Simulation summary

Task: estimate the r²SCAN result for Y_Ag in L1₂-ordered AgPt3 (x_Y = 25%).
Answer: average DOS within approximately ±0.4 eV of the Fermi level 0.803 states/eV per atom